NaCl-type InSe was studied in PET-MAD-S 1.6 (machine-learned potential) (remark: doubtful: it includes the strain energy of another functional's geometry), where its relative energy E_rel (reference: R3m structure) equals 126.3 meV per atom.

Within Stillinger-Weber (force field), ordered ZnS₀.₅Se₀.₅ (P4̄m2) is found to have a relative energy E_rel (reference: R3m structure) of -1.91 meV per atom.

Within DFT (r2SCAN), CdZnTe2 (P-4m2) is found to have a relative energy E_rel (reference: R3m structure) of -8.80 meV per atom.

the molybdenum gallium carbide Mo₂GaC (P6̄m2) was studied in RPA@r²SCAN, where its relative energy E_rel (reference: R3m structure) equals 49.18 meV per atom.

ZnHOF (Pmn2₁) was studied in DFT (r2SCAN), where its relative energy E_rel (reference: R3m structure) equals -8.63 meV per atom.